Computed values

rhombohedral LiSn2P2 (R-3m, #166) by rev-vdW-DF2 => sliding energy barrier 17.81 meV/Å^2, sliding energy barrier (higher value if there are two interlayer gaps) 17.81 meV/Å^2